With r2SCAN+rVV10, we obtain for a tetragonal P4mm KNbO$_{3}$(001) ferroelectric capacitor with Ag(001) electrodes under short-circuit boundary conditions (17 cation planes thick, ending in NbO2, fcc Ag strained to fit the film, started as one domain, polarity named as it started, planes counted from the interface that the polarization points away from) (remark: not checked against measurements; the film split into two opposed domains, so its polarization and field are only means) a layer-resolved density of states at E$_{F}$ for cation layer 7 of 0.55 per eV per cation, a layer-resolved density of states at E$_{F}$ for cation layer 8 of 0.0091 per eV per cation, a layer-resolved density of states at E$_{F}$ for cation layer 9 of 0.88 per eV per cation, a layer-resolved density of states at E$_{F}$ for cation layer 10 of 0.013 per eV per cation, a layer-resolved density of states at E$_{F}$ for cation layer 11 of 0.99 per eV per cation and a layer-resolved density of states at E$_{F}$ for cation layer 12 of 0.011 per eV per cation.
With r2SCAN+rVV10, we obtain for a wurtzite Al$_{0.67}$Sc$_{0.33}$N(0001) film sandwiched between Si-terminated CoSi$_{2}$(111) electrodes under short-circuit conditions (8 cation planes thick, ordered alloy with zigzag chains of the rarer cation, fluorite-type CoSi2 strained to fit the film, abrupt single-domain model, polarized from bottom to top, with one N vacancy in the outermost layer at the bottom interface, one per 83 Å², neutral cell, planes counted from the interface that the polarization points away from) (remark: not checked against measurements; an electrode reconstructed) a layer-resolved density of states at E$_{F}$ for cation layer 7 of 0.0035 per eV per cation and a layer-resolved density of states at E$_{F}$ for cation layer 8 of 0.032 per eV per cation.
With r2SCAN+rVV10, we obtain for a wurtzite Al$_{0.67}$Sc$_{0.33}$N(0001) film sandwiched between Ti-terminated TiN(111) electrodes under short-circuit conditions (8 cation planes thick, ordered alloy with zigzag chains of the rarer cation, rock-salt TiN strained to fit the film, single domain, with Ga in place of all the outermost cations at its top interface, polarized toward the top interface, planes counted from the interface that the polarization points away from) (remark: not checked against measurements; the electrode is strained by up to 5.6%; an interface reacted) a layer-resolved density of states at E$_{F}$ for cation layer 7 of 0.013 per eV per cation and a layer-resolved density of states at E$_{F}$ for cation layer 8 of 0.072 per eV per cation.
Calculations on a tetragonal-phase (P4mm) BaTiO$_{3}$ (001) capacitor with a SrO-ended SrRuO$_{3}$(001) lower electrode and an Au(001) upper electrode, shorted (N = 17 cation planes, TiO$_{2}$ termination, cubic-perovskite SrRuO$_{3}$ and fcc Au strained into registry with the film, abrupt monodomain model, down-polarized, counting from the top interface) with r2SCAN+rVV10 (remark: not checked against measurements) yield a layer-resolved density of states at E$_{F}$ for cation layer 7 of 6.6e-05 per eV per cation, a layer-resolved density of states at E$_{F}$ for cation layer 8 of 7.6e-07 per eV per cation, a layer-resolved density of states at E$_{F}$ for cation layer 9 of 4.6e-05 per eV per cation, a layer-resolved density of states at E$_{F}$ for cation layer 10 of 8.2e-07 per eV per cation, a layer-resolved density of states at E$_{F}$ for cation layer 11 of 8.3e-05 per eV per cation and a layer-resolved density of states at E$_{F}$ for cation layer 12 of 3.1e-06 per eV per cation.